First-principles data

PBEsol gives monoclinic BaCaGa₂Bi₂ (P2/m) a shortest Ba–neighbor distance in the first coordination shell of 3.658 Å and a maximum distance from Ba to its first-shell neighbors of 3.719 Å.

PBEsol gives monoclinic Ba₃HfTi₂O₉ (Cm) a shortest Ba–neighbor distance in the first coordination shell of 2.810 Å and a maximum distance from Ba to its first-shell neighbors of 2.914 Å.

PBEsol gives monoclinic Ba₂LaNbO₆ (C2/m) a shortest Ba–neighbor distance in the first coordination shell of 2.655 Å and a maximum distance from Ba to its first-shell neighbors of 2.777 Å.

PBEsol gives tetragonal BaZrO₃ (I4/mcm) (-1% uniaxial strain along [001]) (remark: doubtful) a shortest Ba–neighbor distance in the first coordination shell of 2.869 Å and a maximum distance from Ba to its first-shell neighbors of 3.030 Å.

PBE gives monoclinic BaSrTi₂O₆ (Pm) a shortest Ba–neighbor distance in the first coordination shell of 2.793 Å and a maximum distance from Ba to its first-shell neighbors of 3.023 Å.

PBE gives Ba2HfO4 (I4/mmm) (at 12 GPa) (remark: doubtful) a shortest Ba–neighbor distance in the first coordination shell of 2.554 Å.

PBE predicts that monoclinic BaNi₂As₂ (C2/m) has a shortest Ba–neighbor distance in the first coordination shell of 3.438 Å and a maximum distance from Ba to its first-shell neighbors of 4.183 Å.

PBEsol predicts that orthorhombic Ba₂SiO₄ (+1.5% biaxial strain in the (010) plane) (remark: doubtful) has a shortest Ba–neighbor distance in the first coordination shell of 2.635 Å.